DFT results

- HfGeSi$_{4}$N$_{8}$ (P1): GGA-PBE effective mass of electrons 0.62 m0
- Cs$_{2}$Y$_{2}$Hg$_{2}$Se$_{5}$S (Amm2): GGA-PBEsol effective mass of electrons 0.23 m0
- ordered Mg$_{0.25}$Cd$_{0.75}$S$_{0.25}$Se$_{0.25}$Te$_{0.5}$ (Pmm2): GGA-PBEsol effective mass of electrons 0.10 m0
- HfNCl (Pmmn), sheet, 1 layer: optB88-vdW effective mass of electrons 0.37 m0
- WMo3S8 (Cm), sheet, 2 layers: GGA-PBE effective mass of electrons 0.41 m0
- Zn$_{5}$CdW$_{2}$N$_{8}$ (P1): GGA-PBEsol effective mass of electrons 0.77 m0
- Y$_{2}$Sc$_{2}$AlInN$_{6}$ (P2/m): GGA-PBEsol effective mass of electrons 0.36 m0
- YCl$_{3}$ (C2/m): rVV10 (remark: doubtful) effective mass of electrons 1.18 m0
- YScAl$_{4}$N$_{6}$ (Pm): r²SCAN effective mass of electrons 0.56 m0
- BPSO₃ (P1): GGA-PBEsol effective mass of electrons 1.16 m0
- Mg$_{2}$SnSiO$_{6}$ (R3): RPBE effective mass of electrons 0.39 m0
- monoclinic ordered GaTe$_{0.25}$Se$_{0.25}$S$_{0.5}$ (No. 8), ultrathin sheet, thickness 1 layer: r2SCAN+D3(BJ) (remark: doubtful) effective mass of electrons 0.21 m0
- BiSbSeTe2 (Pm), sheet, 2 layers: DFT-LDA effective mass of electrons 0.10 m0
- WMoSeTe$_{3}$ (C2/m): rev-vdW-DF2 (remark: doubtful) effective mass of electrons 0.55 m0
- MgCd$_{2}$ZnS$_{4}$ (I-4): GLLB-SC effective mass of electrons 0.23 m0
- Rb2Tl2BrCl5 (I4mm): PBEsol+D3(BJ) effective mass of electrons 0.23 m0